{"formula": "hexagonal SiSn", "sg": "P6_3mc, #186", "xc": "r2SCAN", "elastic Debye temperature [K]": 337.1}
{"formula": "tetragonal AuCs2CuI6", "sg": "I4/mmm, #139", "xc": "PBEsol", "elastic Debye temperature [K]": 105.6}
{"formula": "PbGeTeO6", "sg": "P312", "xc": "r2SCAN", "elastic Debye temperature [K]": 390.9}
{"formula": "monoclinic Be2P3SbSn2", "sg": "C2, #5", "xc": "PBEsol", "elastic Debye temperature [K]": 372.1}
{"formula": "monoclinic Hg3Se2Sn2Te3", "sg": "C2/m, #12", "xc": "PBEsol", "elastic Debye temperature [K]": 163.6}
{"formula": "Ga2CS", "sg": "I-42d", "xc": "PBEsol", "elastic Debye temperature [K]": 488.9}
{"formula": "trigonal BeCd3Mg2Te6", "sg": "P3m1, #156", "xc": "PBEsol", "elastic Debye temperature [K]": 175.4}
{"formula": "rhombohedral Ge2Mg", "sg": "R-3m, #166", "xc": "r2SCAN", "elastic Debye temperature [K]": 323.1}
{"formula": "orthorhombic Cu3Pt5", "sg": "Cmmm, #65", "xc": "PBEsol", "elastic Debye temperature [K]": 289.9}
{"formula": "tetragonal BaHLuTe2", "sg": "P4/mmm, #123", "xc": "PBEsol", "elastic Debye temperature [K]": 218.8}
{"formula": "L10 IrV", "xc": "BLYP", "elastic Debye temperature [K]": 364.1}
{"formula": "monoclinic Ag2NaS3SeV", "sg": "Cm, #8", "xc": "PBEsol", "elastic Debye temperature [K]": 142.0}